DFT results

When Na2Te [I4/mmm, No. 139] is calculated with HSEsol, the calculated band gap is 2.69 eV. We ran BLYP on HfNbO4 [P21/c] and found that its calculated band gap is 0.00 eV. When the (001) W2Ta surface [Fmmm, No. 69] (6.8 Å thick film) is calculated with rev-vdW-DF2, the calculated band gap is 0.00 eV. We ran DFT-PBEsol on Pt2LiAg3H4 [C2] and found that its calculated band gap is 0.00 eV.